Simulation summary

Calculations on Zr5SSe4Te5 [P3m1] with rev-vdW-DF2 yield a DOS within ~0.4 eV of E_F of 0.316 states/eV per atom.
Calculations on CoSnF6 [I4/m] (no spin) with HSE06 yield a calculated band-gap energy of 0.00 eV.